Simulation summary

| Formula | Symmetry | Functional | Result | experiment |
|---|---|---|---|---|
| WO₃ | No. 167 | DFT (r2SCAN) | computed direct band gap with SOC 1.27 eV | WO3 (P21/c): smallest direct gap = 3.5 eV (direct optical gap, photoelectrochemical) |
| KCu4Sb2 | R-3m | DFT (r2SCAN) | average volume of potassium atoms by Bader partitioning 22.9 Å^3; average volume of copper atoms by Bader partitioning 13.7 Å^3; average volume of antimony atoms by Bader partitioning 33.3 Å^3 | - |